| formula | symmetry | system | method | computed band gap [eV] | experiment |
|---|---|---|---|---|---|
| monoclinic Co₂Cs₄SeS₃F₂ | Cm | - | DD-r2SCANH+SOC | 2.19 | - |
| tetragonal Zn₅PdPt₄ | P4/mmm | (101) surface, 11.2 Å slab | MVS | 0.00 | - |
| rhombohedral CuRh₄ | R-3m | (10-11) surface, 6.9 Å slab | HSE12s | 0.00 | - |
| PbO | P63mc | - | DFT-HSE06 | 2.38 | PbO (litharge (α, tetragonal), P4/nmm): band gap = 1.9 eV |